DFT results

amorphous In-Ga-O with In:Ga = 1:5, Ga atom (bonded to 4 O; 3.50 Å from the defect) at an O vacancy (charge +2; the missing O was bonded to 3 Ga; nearest metals Ga at 1.8 Å, Ga at 1.9 Å, Ga at 3.3 Å, Ga at 3.5 Å and Ga at 3.6 Å) | LAK on r2SCAN geometries (remark: such values missed their lab check; a learned potential made the glass; includes a lasting rearrangement of the glass) | ⁷¹Ga quadrupole coupling C_Q (eQV_zz/h) 26.1 MHz
amorphous Ga-Zn-O with Ga:Zn = 5:1, Ga atom (neighbours O at 1.83, 1.88, 1.89 and 1.91 Å; nearest metal Ga at 3.00 Å; 2.52 Å from the defect) at an O vacancy (charge +2; the missing O was bonded to 3 Ga; nearest metals Ga at 2.2 Å, Ga at 2.5 Å, Ga at 2.6 Å, Ga at 3.1 Å and Zn at 3.1 Å) | LAK on r2SCAN geometries (remark: such values missed their lab check; a learned potential made the glass) | ⁷¹Ga quadrupole coupling C_Q (eQV_zz/h) 59.1 MHz | asymmetry parameter of the nuclear quadrupole interaction 0.13
amorphous Ga2O3, Ga atom (bonded to 4 O; to 5 O without the defect; 3.64 Å from the defect) at interstitial H (charge -1; as H on metal; nearest metals Ga at 1.6 Å, Ga at 2.5 Å, Ga at 3.0 Å, Ga at 3.2 Å and Ga at 3.3 Å) | HSE06 on r2SCAN geometries (remark: such values missed their lab check; a learned potential made the glass; usually not the lowest form at this charge; includes a lasting rearrangement of the glass; the sign means little, as η is near 1) | ⁷¹Ga quadrupole coupling C_Q (eQV_zz/h) 9.3 MHz
amorphous In-Ga-Zn-O (In:Ga:Zn = 1:4:1), Ga atom (bonded to 6 O; 3.02 Å from the defect) at interstitial H (charge +1; as a hydroxyl; nearest metals Ga at 2.3 Å, Ga at 2.4 Å, Ga at 2.7 Å, Ga at 3.0 Å and Ga at 3.0 Å) | HSE06 on r2SCAN geometries (remark: such values missed their lab check; a learned potential made the glass) | ⁷¹Ga quadrupole coupling C_Q (eQV_zz/h) -25.9 MHz
amorphous In-Ga-O with In:Ga = 1:2, Ga atom (bonded to 5 O; to 4 O without the defect; 3.58 Å from the defect) at an O vacancy (charge 0; the missing O was bonded to 3 Ga; nearest metals Ga at 1.6 Å, Ga at 2.0 Å, Ga at 2.1 Å, In at 3.3 Å and Ga at 3.4 Å) | LAK on r2SCAN geometries (remark: such values missed their lab check; a learned potential made the glass; includes a lasting rearrangement of the glass) | ⁷¹Ga quadrupole coupling C_Q (eQV_zz/h) -15.5 MHz